Crystal	Space group	System	Method	Remark	Result	experiment
Hf2RuAl3	R-3m	neutral antisite Al on the Hf sublattice, 24 atoms per supercell	HSE06	-	electronic density of states near the Fermi level (within about 0.4 eV) 0.521 states/eV per atom	-
FeIr2Pt	-	(100) surface slab, around 8 angstroms thick, outermost iron swapped out for manganese	PBEsol	-	mean nearest-neighbour distance 2.595 angstrom; thickness d from the bottommost to the topmost atom 5.799 angstrom; d_NN between a substituted site and the rest of the film 2.653 angstrom	-
Rh6CrReAs8	Cm	-	PBEsol	-	volume per atom 15.2 Å3/atom	-
Co4PdNi	Amm2	(110) surface, 5.4 Å film	r2SCAN	-	work function φ 4.49 eV	-
NiSiP2	P3m1	Ge substituting for Si, 1 in 9	PBEsol	-	electronic density of states near the Fermi level (within about 0.4 eV) 0.365 states/eV per atom	-
Cu5Ge	Cmmm	neutral antisite Cu on the Ge sublattice, Ge-rich limit, 36-atom supercell	HSE06	doubtful: it includes the strain energy of another functional's geometry	ΔE_f -0.08 eV	-
CaNiIn4(110) slab	Cmcm	4.2 Å thick film	r2SCAN	-	work function φ 3.93 eV	-
Al3PAs2	P6_3mc	Ge substituting for As (site 1 of 2), 1 of 16 replaced	HSE06	doubtful: it includes the strain energy of another functional's geometry	substitution energy E_sub 2.29 eV	-
SnSi3Ge4	Fmm2	In substituting for Sn, 1 of 4 replaced	HSE06	doubtful: the cell isn't fully relaxed	calculated maximum gap around the Fermi energy 0.845 eV; calculated energy gap between occupied and unoccupied states 0.000 eV	-
W3Cr2	P4/mmm	-	TM	-	electronic density of states near the Fermi level (within about 0.2 eV) 0.546 states/eV per atom	-
Y3PtPd2In3(10-10) slab	P-62m	19.7 Å thick film	r2SCAN	-	mean nearest-neighbour distance 2.848 angstrom; distance between the top and bottom atomic planes of the slab 18.11 angstrom; minimum distance between any two atoms 2.774 angstrom	-
LaY2In3Te6	C2/m	Sb substituting for Te (site 2 of 2), 1 in 18	r2SCAN+SOC	doubtful: it includes the strain energy of another functional's geometry	substitution energy E_sub 1.26 eV	-
Nb2MoO8	P1	Sn substituting for Nb (site 2 of 2), 1 of 6 replaced	PBEsol	-	substitution energy E_sub 5.84 eV	-
ThSb	-	(110) surface slab, around 11 angstroms thick, outermost thorium swapped out for gadolinium	HSE06	-	electronic density of states near the Fermi level (within about 0.2 eV) 0.455 states/eV per atom; near-E_F spin polarization 20.68 %; max. atomic spin moment m_s 7.219 μB	-
Fe4Co3Pd(100) slab	I4/mmm	9.6 Å thick film	r2SCAN	-	specific surface energy 2.21 J m-2	-
Mg2Cd4Se2S3Te	Cm	-	PET-OMAD-S (machine-learned potential)	-	compression modulus 51 GPa	-
Sc6BiSe3(010) slab	P2_1/m	5.8 Å thick film	PBEsol	-	electronic density of states near the Fermi level (within about 0.2 eV) 1.127 states/eV per atom	-
CsBiO2	C2/c	neutral Cu interstitial, 32-atom cell	PBEsol	-	calculated energy gap between occupied and unoccupied states 0.292 eV	-
Ti2InN	P63/mmc	Nb substituting for In, 1 in 8	r2SCAN	-	electronic density of states near the Fermi level (within about 0.4 eV) 0.535 states/eV per atom	-
Ti3RhPt2	P4/mmm	-	WC	doubtful: it includes the strain energy of another functional's geometry	enthalpy of formation -0.86 eV/atom	-
MgPd14Sb	P4/mmm	In substituting for Pd (site 1 of 5), 1 in 28	PET-MAD-S 1.6 (machine-learned potential)	-	substitution energy E_sub -1.90 eV	-
KBaTa2O6	Fm-3m	neutral interstitial N, 30-atom host supercell, chemical potentials taken from the elemental phases	r2SCAN	-	ΔE_f 3.19 eV	-
SnSi3C2Ge2	P3m1	neutral C monovacancy (next to 3 Si and 1 Sn), 32-atom host supercell, chemical potentials taken from the elemental phases	SevenNet-0 (machine-learned potential)	-	ΔE_f -0.04 eV	-
Fe3Co2Pt(10-10) slab	P-3m1	3.5 Å thick film	HSE06	doubtful: it includes the strain energy of another functional's geometry	specific surface energy 2.16 J m-2	-
PbSnS2(10-10) slab	P-3m1	11.9 Å thick film	r2SCAN	doubtful: the cells may differ in a second way, such as a distortion that only some of them made, so their differences needn't come from the stated change	specific surface energy 0.20 J m-2	-
fergusonite LuNbO4	C2/c	Sn substituting for Lu, 1 of 4 replaced	r2SCAN	-	substitution energy E_sub 7.50 eV	-
BaMg2Ag4Zn	R-3m	Li substituting for Ag (13-fold site), 1 in 16	PET-OMat-S (machine-learned potential)	-	substitution energy E_sub -0.07 eV	-
L12 VIr3	-	W substituting for vanadium, 1 of 8 replaced	OFR2	-	electronic density of states near the Fermi level (within about 0.4 eV) 0.639 states/eV per atom	-
TeP2O6F2	P-3	-	r2SCAN+rVV10	-	enthalpy of formation -2.14 eV/atom	-
Ti2NbZn	I4/mmm	-	r2SCAN+SOC	-	volume per atom 16.4 Å3/atom	-
ZrTa2AlC4	P1	-	r2SCAN	-	mass density 9.726 g/cc; mean nearest-neighbour distance 2.203 angstrom; unit-cell parameter a 5.484 angstrom; unit-cell parameter b 6.338 angstrom; c-axis length 6.345 angstrom; Zr–neighbour distance averaged over the 6 closest atoms 2.272 angstrom	-
Ni(111) slab	-	12.0 Å thick film	r2SCAN	doubtful: it includes the strain energy of another functional's geometry	specific surface energy 2.12 J m-2	Ni (Fm-3m): mean surface energy 1.73 J/m²